r2SCAN run on Mn₉ScW₂ in C2, #5 finished: nearest neighbours (Mn–Mn) = 2.38 Å, nearest neighbours (W–Mn) = 2.77 Å, nearest neighbours (Sc–Mn) = 2.79 Å
r2SCAN+rVV10 run on BaKPSe₄ in Pnma, #62 finished: shear modulus = 8.6 GPa, Young's modulus = 22.6 GPa, Poisson ratio = 0.31, density = 4.02 g/cm³, hydrostatic bulk modulus = 18.6 GPa, universal anisotropy index = 2.9